With r2SCAN+U, we obtain for double perovskite La2MnO6Ti an electron mass (along b) of 2.3 m_e, an electron mass (along c) of 4.6 m_e and an electron mass (normal to the bc plane) of 35 m_e.
Calculations on LaAg2GaSn (P4/nmm) with r2SCAN meta-GGA yield an interband ε2 (3 eV) of 11 and an interband ε2 (5 eV) of 6.9.
With r2SCAN meta-GGA, we obtain for Ca3Ga5 (Cmcm, no. 63) a mean interband ε2 from 800 to 2500 nm of 24.
With r2SCAN meta-GGA, we obtain for BiIr2Y5 (I4/mcm, no. 140) a shear modulus of 21.0 GPa, a Young's modulus of 56.6 GPa, a Poisson ratio of 0.34, a density of 8.26 g/cm³, a hydrostatic bulk modulus of 56.7 GPa and a universal anisotropy index of 1.4.
Calculations on half-Heusler TiCoAs (F-43m) with r2SCAN meta-GGA yield an energy above hull of 0.0 meV/atom, a cohesive energy of 4.95 eV/atom and a density of 7.00 g/cm³.
With r2SCAN+U, we obtain for Ba2CoO8P2 (P21/c, no. 14) a mean Bader charge (Ba) of 1.68 e, a mean Bader charge (Co) of 1.47 e, a mean Bader charge (P) of 3.86 e and a mean Bader charge (O) of -1.57 e.
Calculations on C6H20Cl2N4O4S (C2/c, no. 15) with r2SCAN+rVV10 yield an electrons per atom (filled shells, C 2p) of 3.0, a band centre from the valence band top (filled shells, C 2p) of -5.45 eV, an electrons per atom (filled shells, H 1s) of 0.6, a band centre from the valence band top (filled shells, H 1s) of -5.76 eV, an electrons per atom (filled shells, O 2p) of 4.9 and a band centre from the valence band top (filled shells, O 2p) of -2.27 eV.
With r2SCAN meta-GGA, we obtain for Ge4Ir3La2Ru (P-4m2, no. 115) a bulk modulus of 158 GPa.
Calculations on Ba3CeN6Th2 (C2/m, no. 12) with r2SCAN meta-GGA yield a distance to the next valence band of 0.18 eV.
Calculations on ClF2Li3 (Immm, no. 71) with HSE06 hybrid DFT yield a calculated least direct gap of 8.30 eV and a calculated band gap with spin-orbit coupling of 8.16 eV.
Calculations on CuNi5Pd6 (Immm, no. 71) with r2SCAN meta-GGA yield a magnetisation of 0.47 T and a spin polarisation at Fermi level of -76 %.
With r2SCAN+rVV10, we obtain for OSe3Te (P1, no. 1) a mean Bader basin volume (Te) of 22.8 Å³, a mean Bader basin volume (Se) of 29.6 Å³ and a mean Bader basin volume (O) of 14.6 Å³.